Task: estimate the PBEsol on r²SCAN+rVV10 geometries result for (001)-oriented polar orthorhombic Hf0.5Zr0.5O2 (space group Pca2_1) between short-circuited (110)-oriented molybdenum electrodes (8 cation planes thick, ordered alloy, bcc Mo strained to fit the film, abrupt single-domain model, polarization counted from cubic fluorite, with Zn in place of all the outermost cations and 1 O removed for each outermost cation at its top interface, polarized toward the top interface) (remark: not checked against measurements; the film became distorted at an interface).
Answer: out-of-plane electric field in the film (negative if it opposes the polarization) 0.4 MV/cm

Task: estimate the RPBE on r²SCAN+rVV10 geometries result for a w-Al0.86B0.14N(0001) capacitor (Mo(111) electrodes, shorted, V = 0) (monodomain layer 8 cation planes thick, lower-fraction cation ordered into zigzag chains, abrupt junctions, bcc Mo strained to be commensurate with the layer) (remark: not checked against measurements).
Answer: out-of-plane electric field in the film (negative if it opposes the polarization) -4.2 MV/cm